DFT results

C₇H₃KN₂O₆ (space group C2/c, #15) by DFT-HSE06 => electronic contribution to the dielectric constant 2.67, refractive index 1.63, birefringence δ 0.348, sub-gap reflectivity R 0.058, high-frequency polarizability α∞ 18.4 Å³ per formula unit
Cr₂O₈Sr₃ (space group P1, #1) by r2SCAN+U and HSE06 => electronic contribution to the dielectric constant 3.68, refractive index 1.92, birefringence δ 0.015, sub-gap reflectivity R 0.099, high-frequency polarizability α∞ 20.3 Å³ per formula unit, maximum polar-mode LO frequency ωLO 965 cm⁻¹
CaNiO₈Pd₃ (space group R3̄m, #166) by r2SCAN+U and HSE06 => electronic contribution to the dielectric constant 5.44, vibrational part of the static dielectric constant 3.58, refractive index 2.33, birefringence δ 0.900, sub-gap reflectivity R 0.160, high-frequency polarizability α∞ 24.8 Å³ per formula unit
Ba₄IrO₆ (space group R3̄c, #167) by r2SCAN and HSE06 => electronic contribution to the dielectric constant 4.37, vibrational part of the static dielectric constant 14.0, refractive index 2.09, birefringence δ 0.059, sub-gap reflectivity R 0.125, high-frequency polarizability α∞ 24.2 Å³ per formula unit
Al₂Mg₂N₄Sr (space group Cm, #8) by DFT-r2SCAN => electronic contribution to the dielectric constant 4.82, vibrational part of the static dielectric constant 9.02, refractive index 2.20, birefringence δ 0.065, sub-gap reflectivity R 0.140, high-frequency polarizability α∞ 14.8 Å³ per formula unit
Ag₂GaInSe₂Te₂ (space group C2, #5) by r2SCAN and r2SCAN+rVV10 => electronic contribution to the dielectric constant 8.92, vibrational part of the static dielectric constant 2.73, refractive index 2.99, birefringence δ 0.021, sub-gap reflectivity R 0.248, high-frequency polarizability α∞ 39.9 Å³ per formula unit
F₆SnTi (space group Fm3̄m, #225) by DFT-r2SCAN (remark: has imaginary modes) => electronic contribution to the dielectric constant 2.66, refractive index 1.63, birefringence δ 0.000, sub-gap reflectivity R 0.058, high-frequency polarizability α∞ 13.2 Å³ per formula unit, maximum polar-mode LO frequency ωLO 662 cm⁻¹
AgF₆NiRu (space group P3̄1c, #163) by DFT-HSE06 => electronic contribution to the dielectric constant 2.57, refractive index 1.60, birefringence δ 0.081, sub-gap reflectivity R 0.054, high-frequency polarizability α∞ 10.4 Å³ per formula unit